| formula | symmetry | system | functional | remark | result |
|---|---|---|---|---|---|
| LaPdBi2 | P4/nmm | - | SCAN+rVV10 | - | D(E) averaged from about 0.2 eV below to about 0.2 eV above E_F 0.611 states/eV per atom |
| triclinic Au₈Ga₂Sc | P-1, No. 2 | - | DFT-PBEsol | - | Θ_D (elastic) 167.9 K |
| monoclinic Al₂Ru₈TaZr₅ | P2/m, No. 10 | - | DFT-PBEsol | - | formation enthalpy -0.7 eV/atom |
| thortveitite-type Ge₂In₂O₇ | C2/m, No. 12 | Nb dopant on an In site, 1 in 6 | DFT (LDA) | doubtful: it includes the strain energy of another functional's geometry | substitutional energy -1.6 eV |
| tetragonal Au₃Ni(110) slab | P4/mmm, No. 123 | 6.1 Å film | DFT-HSE06 | doubtful: it includes the strain energy of another functional's geometry | E_surf 1.2 J m⁻² |
| GaAlSb2 | Pmn21 | - | DFT-r2SCAN | - | calculated VBM–CBM gap 0.8 eV |
| MgCdZn2O4 | I-42m | neutral Zn-on-Cd antisite, 32-atom cell | DFT-HSE06 | - | calculated largest gap near E_F 2.525 eV; calculated HOMO-LUMO energy gap ΔE_HL 2.525 eV |
| orthorhombic Cl₁₇PW₆ | Imm2, No. 44 | neutral vacant Cl site (site 2 of 8), 24-atom cell, from the pure elements | SevenNet-l3i5 (machine-learned potential) | doubtful: it includes the strain energy of another functional's geometry | defect formation energy 1.9 eV |
| cubic F₆MoSr | Fm-3m, No. 225 | O dopant on a F site, 1 in 24 | DFT-HSE06 | - | D(E) averaged from about 0.4 eV below to about 0.4 eV above E_F 0.000 states/eV per atom; total magnetization of the cell 7 Bohr magnetons; maximum atom-resolved spin moment 1.272 Bohr magnetons |
| tetragonal ScTa₈ | I4/mmm, No. 139 | - | PET-OMAD-S (machine-learned potential) | - | formation enthalpy 0.1 eV/atom |
| rhombohedral Bi₂CaO₄ | R-3m, No. 166 | - | rev-vdW-DF2 | - | a 3.948 Å; unit-cell parameter c 28.97 Å; mass density 6.651 g cm⁻³; ⟨d_NN⟩ 2.169 Å; average interlayer distance d 9.656 Å |
| tetragonal Cr₂MoW₃ | P4/mmm, No. 123 | - | vdW-DF2 | - | D(E) averaged from about 0.2 eV below to about 0.2 eV above E_F 0.555 states/eV per atom |
| tetragonal Pd₂PtZr | P4/mmm, No. 123 | Hf dopant on a Zr site, 1 in 8 | r2SCAN+SOC | doubtful: the average over energy may be far from the value at the Fermi level itself, and can even change the other way | D(E) averaged from about 0.4 eV below to about 0.4 eV above E_F 0.439 states/eV per atom |
| monoclinic Ag₃SbSn | P2₁/m, No. 11 | - | vdW-DF2 | - | D(E) averaged from about 0.4 eV below to about 0.4 eV above E_F 0.454 states/eV per atom |
| tetragonal CaGaOY₂ | P4/mmm, No. 123 | - | DFT-PBEsol | - | D(E) averaged from about 0.4 eV below to about 0.4 eV above E_F 0.406 states/eV per atom; modulus of rigidity (Hill average) 58.03 GPa; isotropic Young's modulus in the Voigt–Reuss–Hill (VRH) scheme 140.6 GPa; elastic stiffness c11 175.9 GPa; elastic stiffness c12 45.89 GPa; elastic stiffness c13 35.86 GPa |
| monoclinic Hf₂S₄Se₂V | C2/m, No. 12 | - | rVV10 | - | volume per atom 22 Å^3/atom |
| tetragonal AlIn₄Ti₅(110) slab | P4/mmm, No. 123 | 8.3 Å film | HSE12s | - | electron work function 4.2 eV |
| monoclinic Ca₄IrPtRh₂Si₄ | Pm, No. 6 | - | TM | doubtful: it includes the strain energy of another functional's geometry | formation enthalpy -0.8 eV/atom |
| rhombohedral MoO₁₂Sc₆ | R-3, No. 148 | Sn dopant on a Sc site, 1 in 18 | PBEsol+DMFT | - | max. long-lived d moment (PM state) 0.877 Bohr magnetons; max. instantaneous d moment 1.643 Bohr magnetons |
| tetragonal Al₅V₄ | I4/mmm, No. 139 | W dopant on a vanadium site, 1 in 12 | DFT-HSE06 | - | substitutional energy 0.6 eV |
| tetragonal Al₅Co₂Ni₂Rh(110) slab | P4/mmm, No. 123 | 4.0 Å film | DFT-PBEsol | - | D(E) averaged from about 0.2 eV below to about 0.2 eV above E_F 0.901 states/eV per atom; spin polarization around the Fermi energy -27.45 %; maximum atom-resolved spin moment 0.576 Bohr magnetons |
| CsErS2 | R-3m | - | MACE-MPA-0 (machine-learned potential) | - | formation enthalpy -1.8 eV/atom |
| orthorhombic Cd₃HgSe₄ | Pmc2₁, No. 26 | - | DFT (LDA) | - | calculated HOMO-LUMO energy gap ΔE_HL 0.000 eV |
| monoclinic AlAu₈Pd₂(100) slab | C2/m, No. 12 | 20.7 Å film | DFT-PBEsol | - | D(E) averaged from about 0.2 eV below to about 0.2 eV above E_F 0.381 states/eV per atom |